Simulation summary

## Na₃CePu₃S₈ (space group R-3m, No. 166)
r2SCAN+rVV10 results
electron density of states mass: 19 m_e
effective density of conduction states at 300 K: 2e+21 per cm³
distance to the next conduction band of its spin: 0.04 eV
distance to the conduction bottom of the other spin: 0.27 eV
hole mass: 12 m_e
hole density of states mass: 11 m_e

## Rb₂HfMoN₄ (space group I-4, No. 82)
r2SCAN meta-GGA results
electron density of states mass: 1.2 m_e
effective density of conduction states at 300 K: 3.3e+19 per cm³
distance to the next conduction band: 0.45 eV
hole mass: 1.0 m_e
hole density of states mass: 1.7 m_e
effective density of valence states at 300 K: 5.7e+19 per cm³

## CeAsO4 (space group I41/amd)
r2SCAN+U results
electron density of states mass: 6.0 m_e
effective density of conduction states at 300 K: 3.7e+20 per cm³
distance to the next conduction band of its spin: 0.04 eV
hole density of states mass: 39 m_e
effective density of valence states at 300 K: 6e+21 per cm³
distance to the next valence band of its spin: 2.96 eV

## Sn(AsO₄)(OH) (space group P-1, No. 2)
r2SCAN meta-GGA results
electron density of states mass: 0.42 m_e
effective density of conduction states at 300 K: 6.9e+18 per cm³
distance to the next conduction band: 2.49 eV
hole mass: 2.8 m_e
hole density of states mass: 2.7 m_e
effective density of valence states at 300 K: 1.1e+20 per cm³

## ZrAuAl (space group F-43m, No. 216)
r2SCAN meta-GGA results
electron density of states mass: 1.1 m_e
effective density of conduction states at 300 K: 3.1e+19 per cm³
distance to the next conduction band: 0.78 eV
hole mass: 0.48 m_e
hole density of states mass: 1.7 m_e
effective density of valence states at 300 K: 5.6e+19 per cm³

## ordered Cs₀.₅Rb₀.₅SH (space group Pm, No. 6)
r2SCAN+rVV10 results
electron density of states mass: 0.43 m_e
effective density of conduction states at 300 K: 7e+18 per cm³
distance to the next conduction band: 0.26 eV
hole mass: 1.8 m_e
hole density of states mass: 2.6 m_e
effective density of valence states at 300 K: 1.1e+20 per cm³

## Pr₂Pd₂O₇ (space group Fd-3m, No. 227)
r2SCAN meta-GGA results
electron density of states mass: 1.6 m_e
effective density of conduction states at 300 K: 4.9e+19 per cm³
distance to the next conduction band: 0.00 eV
hole mass: 1.9 m_e
hole density of states mass: 6.0 m_e
effective density of valence states at 300 K: 3.6e+20 per cm³

## ordered CsSrSb₀.₅P₀.₅ (space group P4mm, No. 99)
r2SCAN+rVV10 results
electron density of states mass: 0.28 m_e
effective density of conduction states at 300 K: 3.7e+18 per cm³
distance to the next conduction band: 0.05 eV
hole mass: 1.6 m_e
hole density of states mass: 2.6 m_e
effective density of valence states at 300 K: 1.1e+20 per cm³

## chalcopyrite MgSiAs₂
r2SCAN meta-GGA results
electron density of states mass: 0.36 m_e
effective density of conduction states at 300 K: 5.3e+18 per cm³
distance to the next conduction band: 0.67 eV
hole mass: 0.41 m_e
hole density of states mass: 0.41 m_e
effective density of valence states at 300 K: 6.5e+18 per cm³

## BPN3H9 (space group P21/c)
r2SCAN+rVV10 results
electron density of states mass: 0.61 m_e
effective density of conduction states at 300 K: 1.2e+19 per cm³
distance to the next conduction band: 0.20 eV
hole mass: 3.3 m_e
hole density of states mass: 4.8 m_e
effective density of valence states at 300 K: 2.7e+20 per cm³

## Na2CuPdF8 (space group Cmmm)
r2SCAN meta-GGA results
electron density of states mass: 13 m_e
effective density of conduction states at 300 K: 1.1e+21 per cm³
distance to the next conduction band of its spin: 0.00 eV
hole density of states mass: 28 m_e
effective density of valence states at 300 K: 3.6e+21 per cm³
distance to the next valence band of its spin: 0.40 eV

## C₁₂H₁₀CuN₆S₂ (space group C2/c, No. 15)
r2SCAN+rVV10 results
electron density of states mass: 16 m_e
effective density of conduction states at 300 K: 1.6e+21 per cm³
distance to the next conduction band of its spin: 1.05 eV
hole mass: 2.1 m_e
hole density of states mass: 4.3 m_e
effective density of valence states at 300 K: 2.2e+20 per cm³

## Li₄DySc₃Se₈ (space group R-3m, No. 166)
r2SCAN meta-GGA results
electron density of states mass: 1.2 m_e
effective density of conduction states at 300 K: 3.5e+19 per cm³
distance to the next conduction band: 0.00 eV
hole mass: 0.68 m_e
hole density of states mass: 1.8 m_e
effective density of valence states at 300 K: 6e+19 per cm³

## C₁₅H₁₀N₂O (space group P-1, No. 2)
r2SCAN+rVV10 results
electron density of states mass: 8.6 m_e
effective density of conduction states at 300 K: 6.3e+20 per cm³
distance to the next conduction band: 0.08 eV
hole mass: 10 m_e
hole density of states mass: 7.7 m_e
effective density of valence states at 300 K: 5.3e+20 per cm³

## CaLuCuSe₂S (space group Cmcm, No. 63)
r2SCAN meta-GGA results
electron density of states mass: 0.66 m_e
effective density of conduction states at 300 K: 1.4e+19 per cm³
distance to the next conduction band: 0.44 eV
hole mass: 0.95 m_e
hole density of states mass: 1.3 m_e
effective density of valence states at 300 K: 3.5e+19 per cm³

## NaLiSnO₃ (space group C2/m, No. 12)
r2SCAN meta-GGA results
electron density of states mass: 0.39 m_e
effective density of conduction states at 300 K: 6.2e+18 per cm³
distance to the next conduction band: 3.55 eV
hole mass: 5.9 m_e
hole density of states mass: 18 m_e
effective density of valence states at 300 K: 1.8e+21 per cm³

## AgInF6 (space group R-3)
r2SCAN meta-GGA results
electron density of states mass: 19 m_e
effective density of conduction states at 300 K: 2e+21 per cm³
distance to the next conduction band of its spin: 0.06 eV
hole mass: 21 m_e
hole density of states mass: 22 m_e
effective density of valence states at 300 K: 2.7e+21 per cm³

## Rb₂Sn₃Cl₈ (space group C2/m, No. 12)
r2SCAN+rVV10 results
electron density of states mass: 0.91 m_e
effective density of conduction states at 300 K: 2.2e+19 per cm³
distance to the next conduction band: 0.36 eV
hole mass: 6.2 m_e
hole density of states mass: 9.0 m_e
effective density of valence states at 300 K: 6.7e+20 per cm³

## Sr₂Cu₂TeSF₂ (space group P4mm, No. 99)
r2SCAN meta-GGA results
electron density of states mass: 0.39 m_e
effective density of conduction states at 300 K: 6.1e+18 per cm³
distance to the next conduction band: 0.41 eV
hole mass: 0.82 m_e
hole density of states mass: 4.1 m_e
effective density of valence states at 300 K: 2.1e+20 per cm³

## MgNb2Co3Sb3 (space group Cc)
r2SCAN meta-GGA results
electron density of states mass: 3.1 m_e
effective density of conduction states at 300 K: 1.4e+20 per cm³
distance to the next conduction band: 0.02 eV
hole mass: 3.3 m_e
hole density of states mass: 6.4 m_e
effective density of valence states at 300 K: 4e+20 per cm³

## KNaNpBr₆ (space group P-31c, No. 163)
r2SCAN+rVV10 results
electron density of states mass: 10 m_e
effective density of conduction states at 300 K: 8.5e+20 per cm³
distance to the next conduction band of its spin: 0.00 eV
distance to the conduction bottom of the other spin: 0.61 eV
hole mass: 11 m_e
hole density of states mass: 8.3 m_e

## La₂CBr₂ (space group R-3m, No. 166)
r2SCAN+rVV10 results
electron density of states mass: 3.7 m_e
effective density of conduction states at 300 K: 1.8e+20 per cm³
distance to the next conduction band: 1.99 eV
hole mass: 2.3 m_e
hole density of states mass: 6.5 m_e
effective density of valence states at 300 K: 4.2e+20 per cm³

## NpSbBr₆ (space group C2, No. 5)
r2SCAN+rVV10 results
electron density of states mass: 11 m_e
effective density of conduction states at 300 K: 9.1e+20 per cm³
distance to the next conduction band of its spin: 0.05 eV
hole density of states mass: 14 m_e
effective density of valence states at 300 K: 1.4e+21 per cm³
distance to the next valence band of its spin: 0.10 eV

## In₄SnSe₇ (space group Pc, No. 7)
r2SCAN+rVV10 results
electron density of states mass: 0.34 m_e
effective density of conduction states at 300 K: 5e+18 per cm³
distance to the next conduction band: 0.39 eV
hole mass: 2.7 m_e
hole density of states mass: 3.4 m_e
effective density of valence states at 300 K: 1.6e+20 per cm³

## Na3BiCl6 (space group C2)
r2SCAN+rVV10 results
electron density of states mass: 2.2 m_e
effective density of conduction states at 300 K: 8.1e+19 per cm³
distance to the next conduction band: 0.34 eV
hole mass: 4.7 m_e
hole density of states mass: 7.4 m_e
effective density of valence states at 300 K: 5.1e+20 per cm³

## YOF (space group Pbca, No. 61)
r2SCAN meta-GGA results
electron density of states mass: 1.9 m_e
effective density of conduction states at 300 K: 6.8e+19 per cm³
distance to the next conduction band: 0.07 eV
hole mass: 1.8 m_e
hole density of states mass: 4.5 m_e
effective density of valence states at 300 K: 2.4e+20 per cm³

## Cs5Br4Cl (space group I4/mmm)
r2SCAN+rVV10 results
electron density of states mass: 0.39 m_e
effective density of conduction states at 300 K: 6.1e+18 per cm³
distance to the next conduction band: 0.34 eV
hole mass: 2.6 m_e
hole density of states mass: 12 m_e
effective density of valence states at 300 K: 1.1e+21 per cm³

## LuTiF6 (space group Immm)
r2SCAN+U results
electron density of states mass: 4.5 m_e
effective density of conduction states at 300 K: 2.4e+20 per cm³
distance to the next conduction band of its spin: 0.00 eV
distance to the conduction bottom of the other spin: 0.64 eV
hole mass: 15 m_e
hole density of states mass: 9.4 m_e

## Ta₂OCl₈ (space group C2/m, No. 12)
r2SCAN+rVV10 results
electron density of states mass: 10 m_e
effective density of conduction states at 300 K: 8.3e+20 per cm³
distance to the next conduction band: 0.00 eV
hole mass: 3.5 m_e
hole density of states mass: 3.8 m_e
effective density of valence states at 300 K: 1.8e+20 per cm³

## RbSn₂(AsO₄)₃ (space group R-3c, No. 167)
r2SCAN meta-GGA results
electron density of states mass: 0.35 m_e
effective density of conduction states at 300 K: 5.1e+18 per cm³
distance to the next conduction band: 1.90 eV
hole mass: 5.2 m_e
hole density of states mass: 4.7 m_e
effective density of valence states at 300 K: 2.5e+20 per cm³

## NaAgCl₂ (space group R-3m, No. 166)
r2SCAN meta-GGA results
electron density of states mass: 0.37 m_e
effective density of conduction states at 300 K: 5.7e+18 per cm³
distance to the next conduction band: 2.61 eV
hole mass: 2.6 m_e
hole density of states mass: 9.3 m_e
effective density of valence states at 300 K: 7.1e+20 per cm³

## RhF5 (space group C2/c)
r2SCAN+rVV10 results
electron density of states mass: 27 m_e
effective density of conduction states at 300 K: 3.5e+21 per cm³
distance to the next conduction band of its spin: 0.00 eV
hole mass: 9.0 m_e
hole density of states mass: 12 m_e
effective density of valence states at 300 K: 1.1e+21 per cm³